DFT results

Hf2ZrN4 (Cmcm) by r²SCAN -> volumetric mass density 9.99 g/cm3, E_hull (compound itself excluded from the hull) -5 meV atom⁻¹, cohesive energy per atom 7.22 eV atom⁻¹
Hf4Co7Ge6 (Im-3m) by r²SCAN -> volumetric mass density 10.93 g/cm3, E_hull (compound itself excluded from the hull) -36 meV atom⁻¹, cohesive energy per atom 5.32 eV atom⁻¹, DOS at the Fermi level 0.37 per eV per atom
BiMg2N3 (C2/m), ISPIN = 1 by r²SCAN -> volumetric mass density 7.12 g/cm3, cohesive energy per atom 3.50 eV atom⁻¹
PdTe2 (P-3m1) by optB86b-vdW -> volumetric mass density 8.12 g/cm3, E_hull (compound itself excluded from the hull) -47 meV atom⁻¹, DOS at the Fermi level 0.50 per eV per atom [experiment: density = 8.3 g/cm³ (Cd(OH)2 (C6) type, single crystal, X-ray density)]